ordered ZrPdCuIn<sub>0.5</sub>Al<sub>0.5</sub> (P-4m2) by DFT-r2SCAN -> V/N 16.5 Å3/atom